Computed values

* calcium cobalt oxide CaCo2O6 [P-31m, trigonal]: HSE06 density of electronic states g(E) within roughly 0.2 eV on either side of the Fermi level 0.135 states/eV per atom, spin polarization near the Fermi level -100 %, largest local spin magnetic moment μ_spin 1.059 μ_B
* barium cobalt fluoride BaCo2F6 [P-31m, trigonal], +2.4% [11-20] uniaxial strain, lateral dimensions fixed: PBEsol net spin moment 0.67 μB per atom
* Ba5Sb2OSe [P4/mmm]: HSE06 computed Eg (direct) 1.153 eV
* Fe3Pb intermetallic [P6_3/mmc, hexagonal]: MS-B86bl cell volume per atom 14.9 Å³ per atom
* titanium tin oxide Ti2Sn2O7 [C2/m, monoclinic]: PBEsol crystallographic density Dx 4.670 g/cc, ⟨dNN⟩ 1.939 Å, lattice parameter along the a axis 5.498 Å, lattice parameter b 8.515 Å, c 6.826 Å, angle β between the conventional lattice vectors a and c 97.90 deg
* tin(IV) sulfide [I4/mcm, tetragonal]: PBEsol cell volume per atom 21.7 Å³ per atom
* MgScAuPt [P4mm], on the lattice of MgScIrPt: r2SCAN ⟨dNN⟩ 2.729 Å, mean bond length between the Au site and its 14 nearest neighbours 2.954 Å
* ZrPd2Au [I4/mmm]: MACE-MPA-0 (machine-learned potential) cell volume per atom 17.0 Å³ per atom
* Ba2Al3GaO8 [P1]: PBEsol aggregate compressional wave velocity VP 5.543 km/s, aggregate shear-wave velocity VS 2.937 km/s, elastic Debye temperature θD 397.0 K
* manganese zinc carbide Mn3ZnC [Pm-3m, cubic], +2.4% (110) biaxial strain: MS-B86bl density of electronic states g(E) within roughly 0.2 eV on either side of the Fermi level 0.426 states/eV per atom, spin polarization near the Fermi level -13.99 %, largest local spin magnetic moment μ_spin 3.368 μ_B, ⟨σ∥⟩ (tension positive) 5.683 GPa; vs lab value: unstrained Mn3ZnC (cubic, Pm-3m): ordered moment 1.6 μB (for Mn, ferromagnetic cubic phase, between 233 K and 380 K)
* MnSr2O2Cl2 [I4/mmm, tetragonal], uniaxially strained by -0.8% along [001]: PET-OMat-S (machine-learned potential) strain energy per atom 0.244 meV per atom, σ_uniaxial (tensile > 0) -0.516 GPa
* ZrTiP2O [C2/m]: SevenNet-0 (machine-learned potential) bulk modulus B 79 GPa
* Cu2HgSnTeSe3 [Cm]: HSE06 computed band gap Eg 0.25 eV
* magnesium lanthanum nickel germanide MgLaNi2Ge2 [P-3m1, trigonal]: PET-OMat-S (machine-learned potential) (remark: without LO-TO splitting) ω_max(Γ) 306 cm⁻¹
* ordered NbGa0.5Al1.5 [R-3m, rhombohedral]: r2SCAN cell volume per atom 15.6 Å³ per atom
* KTlS [P21/m]: revPBE0 cell volume per atom 34.1 Å³ per atom